DFT results

Compound & Space group & Case & Theory & Remark & Result \\
\hline
calcium hafnium sulfide CaHf$_{4}$S$_{8}$ & R$\bar{3}$m & neutral S monovacancy (VS) (3-fold site), 26-atom supercell & DFT-PBEsol & - & density of states N(E) averaged over approximately E$_{F}$ ± 0.4 eV 0.435 states/eV per atom \\
Ba$_{3}$OsRu$_{2}$Rh$_{3}$P$_{6}$ & F222 & - & DFT (r2SCAN) & - & density of states N(E) averaged over approximately E$_{F}$ ± 0.4 eV 0.357 states/eV per atom; formation energy referenced to the I$\bar{4}$m2 phases of BaRuRhP$_{2}$ and BaOsRhP$_{2}$ -1.783 meV atom⁻¹ \\
lanthanum hafnium rhodium germanide La$_{2}$HfRh$_{4}$Ge$_{3}$ & P$\bar{4}$m2 & neutral Hf-on-Rh antisite defect (HfRh) (site 2 of 3), 30-atom supercell & HSEsol & - & density of states N(E) averaged over approximately E$_{F}$ ± 0.4 eV 0.479 states/eV per atom \\
Au$_{3}$Cu$_{7}$Ga$_{4}$ intermetallic & P$\bar{1}$ & neutral Au-on-Ga antisite defect (AuGa) (next to 4 Au and 6 Cu), 28-atom supercell & r²SCAN+SOC & - & density of states N(E) averaged over approximately E$_{F}$ ± 0.4 eV 0.285 states/eV per atom \\
MnCo$_{2}$Ni$_{2}$Pt$_{3}$ intermetallic & Cm & - & DFT-PBEsol & - & density of states N(E) averaged over approximately E$_{F}$ ± 0.4 eV 1.139 states/eV per atom; degree of spin polarisation around E$_{F}$ -40.22 %; highest spin moment of any atom 3.393 μ_B; formation energy referenced to the Fmm2 phases of MnCo$_{2}$Ni$_{5}$ and MnCo$_{2}$Pt$_{5}$ -26.57 meV atom⁻¹ \\
Mo$_{2}$Ir$_{3}$Co$_{3}$ intermetallic & Pm & neutral Ir-on-Co antisite defect (IrCo) (site 1 of 3), 32-atom supercell & DFT (r2SCAN) & - & density of states N(E) averaged over approximately E$_{F}$ ± 0.4 eV 0.584 states/eV per atom; degree of spin polarisation around E$_{F}$ 8.94 %; total spin moment per cell 13.19 μ_B; highest spin moment of any atom 1.478 μ_B \\
Y4BiTe3 & Cmmm & neutral Te-on-Bi antisite, 32-atom cell & rMS-RPBEl & - & density of states N(E) averaged over approximately E$_{F}$ ± 0.4 eV 0.537 states/eV per atom \\
cobalt nickel oxide CoNi$_{4}$O$_{8}$ & C2/m & Pd replacing Ni (PdNi) (site 3 of 3), site fraction 1/8 & DFT (r2SCAN) & doubtful: two programs disagree under PBEsol & density of states N(E) averaged over approximately E$_{F}$ ± 0.4 eV 0.306 states/eV per atom; degree of spin polarisation around E$_{F}$ 54.08 %; total spin moment per cell 6.001 μ_B; highest spin moment of any atom 1.482 μ_B \\